Computed values

HfTa3C2 in P63/mmc, neutral C vacancy, 48-atom cell, from the pure elements | GGA-PBEsol | formation energy 1.70 eV
(0 1 0) orthorhombic CoPt₆Ni₅ surface in #65, 11.4 Å film | GGA-PBEsol | mean distance to the nearest neighbour 2.564 Å | distance between the film's outermost nuclei 9.425 Å | shortest distance between two atoms 2.527 Å
trigonal FeAlF₆ in #163, neutral antisite Al on the Fe sublattice, 48-atom cell, from the pure elements | GGA-PBEsol | formation energy -5.60 eV
(1 0 0) tetragonal TiRhPtAu surface in #119, 9.9 Å film | r²SCAN+SOC | calculated band gap 0.00 eV
monoclinic ZrSSe in #6, Nb incorporated on the Zr sublattice (next to 4 S and 2 Se), 1 in 8 | RS-DDH (remark: doubtful) | net spin moment of the cell 1 μB | largest spin moment on one atom 0.529 μB
(112̄0) hexagonal LaPtPdIn surface in #187, 9.2 Å film | GGA-PBEsol | work function 3.67 eV
trigonal Mg₂PbS₃ in #164 | PET-OMat-S (machine-learned potential) | bulk modulus 65 GPa
hexagonal YAuIn in #189 | HSE06 (remark: doubtful: it includes the strain energy of another functional's geometry) | formation energy -0.86 eV/atom
rhombohedral Ca₃Ni₇Si₂ in #166 | HSE06 | density of states within about 0.4 eV of the Fermi level 0.360 states/eV per atom
kesterite Cu₂ZnGeS₄, Ta incorporated on the Ge sublattice, 1 in 4 | r²SCAN | lattice constant a 5.309 Å | lattice constant c 10.62 Å | mean distance from the doped site to its 4 nearest neighbours 2.343 Å | change in volume per atom 1.003 %
(1 0 0) tetragonal CaCu₂As₂ surface in #129, 8.2 Å film | HSEsol | work function 4.46 eV
Mn2Fe2PdPt5Ni6 in Fmm2 | GGA-PBEsol | density of states within about 0.4 eV of the Fermi level 0.808 states/eV per atom | spin polarisation near the Fermi level -13.88 % | largest spin moment on one atom 3.507 μB | energy of mixing from MnFePt3Ni3 and MnFePd3Ni3 in the Pmmm structure -0.132 meV/atom
(112̄0) hexagonal MgSc₂N surface in #194, 4.8 Å film | GGA-PBEsol | surface energy 1.50 J/m2
(0 1 0) monoclinic Pb₃CdSnTe₅ surface in #8, 9.0 Å film | HSE06 | calculated band gap 1.40 eV
monoclinic CaPdF₅ in #15, O incorporated on the F sublattice (site 1 of 3), 3.33% O | GGA-PBEsol (remark: doubtful: a missing or small moment may come from starting with too little spin, or none) | net spin moment of the cell 1 μB | largest spin moment on one atom 0.267 μB
(1 0 0) tetragonal Zr₂AgAl surface in #139, 4.3 Å film | mBEEF (remark: doubtful: it includes the strain energy of another functional's geometry) | surface energy 1.58 J/m2
trigonal CaMgS₂O₈ in #164 | MACE-MPA-0+D3(BJ) (machine-learned potential) | elastic constant C44 36.51 GPa | Poisson's ratio (Hill average) 0.321 | longitudinal speed of sound in a polycrystal 6.304 km/s | transverse speed of sound in a polycrystal 3.236 km/s | elastic Debye temperature 465.0 K
monoclinic Ca₃Ni₂Sn₄ in #12, Ga incorporated on the Sn sublattice (9-fold site), 1 in 16 | OFR2 (remark: doubtful: it includes the strain energy of another functional's geometry) | substitution energy -0.04 eV
(1 0 0) monoclinic Ba₂Sr₃Ca₄ surface in #12, 8.3 Å film | r²SCAN | mean distance to the nearest neighbour 3.999 Å | distance between the film's outermost nuclei 6.840 Å | shortest distance between two atoms 3.930 Å
AgZn₂GaS₄, (100)-oriented film, about 11 Å thick ({110} on the underlying tetragonal axes) | GGA-PBEsol | electron affinity 4.73 eV
rhombohedral ordered Sc₀.₄In₀.₆N in #160, neutral missing In atom (site 1 of 3), 30-atom cell, from the pure elements | r²SCAN | formation energy 6.30 eV
ZnS in P3m1, Sn substituting for S (site 8 of 8), 1 in 24 | r²SCAN | lattice constant a 3.818 Å | lattice constant c 25.29 Å | mean distance from the doped site to its 4 nearest neighbours 2.600 Å | change in volume per atom 1.932 %
cubic ZrMnRh₂ in #225, neutral missing Zr atom, 32-atom cell, from the pure elements | MACE-MPA-0 (machine-learned potential) | formation energy 3.58 eV
tetragonal HfTaMnAu₉ in #139 | N12 (remark: doubtful: it includes the strain energy of another functional's geometry) | formation energy 0.09 eV/atom